Calculated properties

Task: estimate the PBE+D3 result for a 2D form of rhombohedral BiSSbTe₂ (No. 160) (layer number N = 1).
Answer: computed band gap 0.87 eV

Q: What does HSE06@PBE give for an orthorhombic RbTeTl(010) slab (No. 62) (10.2 Å thick layer)?
A: The computed band gap is 1.83 eV.